Calculated properties

crystal	space group	system	measured	functional	result
Hg2AsI	R3m, rhombohedral	-	-	LDA	calculated density 7.820 g/cm3; average distance from each atom to its closest neighbor 2.650 angstrom; lattice parameter along the a axis 4.452 angstrom; lattice parameter c 22.38 angstrom; average nearest-neighbor distance at the 4-coordinate I site 3.069 angstrom
Cs2LiLaCl6 (cesium lithium lanthanum chloride)	P4/mmm, tetragonal	P4/mmm configuration, 33% heteroatomic pairs	Cs2LiLaCl6 (elpasolite, Fm-3m): density 3.3 g/cm³ (single crystal, Ce-doped)	GGA-PBE	calculated density 2.995 g/cm3; average distance from each atom to its closest neighbor 2.903 angstrom
YTe	P63/mmc	-	-	GGA-PBE	calculated density 6.052 g/cm3; average distance from each atom to its closest neighbor 3.103 angstrom; lattice parameter along the a axis 4.244 angstrom; lattice parameter c 7.618 angstrom; minimum nearest-neighbour distance for Y 3.103 angstrom
Pt2Si	P63/mmc	-	Pt2Si (α, ZrH2 type, I4/mmm): density 15.196 g/cm³ (at 34 at.% Si, X-ray density)	r²SCAN	calculated density 15.41 g/cm3; average distance from each atom to its closest neighbor 2.492 angstrom; lattice parameter along the a axis 4.028 angstrom; lattice parameter c 6.414 angstrom; average first-shell bond length around the Pt site 2.826 angstrom